* bare hexagonal La2O3(0001), recoil ejection of O from the surface, kick along the outward normal to the O atom, which has 3 O-La bonds to the surface and is outermost, 1.20 nm² cell at 0 K, one trajectory after a recoil of 10.56 eV: r2SCAN molecular dynamics magnetization integrated over the atomic spheres of the O at 4.83 fs 0.00 μB, magnetization integrated over the atomic spheres of the O at 9.97 fs 0.00 μB, magnetization integrated over the atomic spheres of the O at 14.81 fs 0.00 μB, magnetization integrated over the atomic spheres of the O at 21.71 fs 0.63 μB, magnetization integrated over the atomic spheres of the O at 30.02 fs 0.86 μB, magnetization integrated over the atomic spheres of the O at 37.79 fs 0.92 μB
* aminated monoclinic HfO2(001) with 3.8 bridging NH2 and 3.8 bridging OH per nm², recoil ejection of O from the surface, O atom 2.63 Å below the topmost atom, with 3 O-Hf bonds to the surface, 12.42 eV recoil along the outward surface normal, 1.06 nm² cell, 0 K, single trajectory: r2SCAN molecular dynamics magnetization integrated over the atomic spheres of the O at 42.02 fs 0.95 μB, magnetization integrated over the atomic spheres of the O at 51.02 fs 1.06 μB, magnetization integrated over the atomic spheres of the O at 63.02 fs 1.17 μB, magnetization integrated over the atomic spheres of the O at 75.02 fs 1.24 μB
* reconstructed clean β-Ga2O3(010), recoil ejection of O from the surface, kick 25° from the outward normal at a random open azimuth to the outermost O, which has 2 O-Ga bonds to the surface, 1.37 nm² cell at 0 K, single trajectory after a 9.37 eV recoil: r2SCAN molecular dynamics magnetization integrated over the atomic spheres of the O at 73.08 fs 1.50 μB
* bare (110) surface of rutile TiO2, recoil ejection of O from the surface, O atom 1.11 Å below the topmost atom, with 3 O-Ti bonds to the surface, 11.02 eV recoil along the outward surface normal, 1.15 nm² cell, 0 K, single trajectory: r2SCAN molecular dynamics magnetization integrated over the atomic spheres of the O at 59.42 fs 1.40 μB